First-principles data

With r2SCAN, we obtain for perovskite gadolinium nickelate in Pnma a ρ of 8.17 g cm⁻³, an energy relative to competing phases of -66 meV atom⁻¹, a cohesive energy (E_coh) of 5.90 eV atom⁻¹ and an electronic density of states at the Fermi level N(E_F) of 0.11 per eV per atom.